First-principles data

At the r2SCANh level, tetragonal silicon ditelluride (SiTe2) (No. 122) shows a theoretical smallest direct gap of 2.277 eV.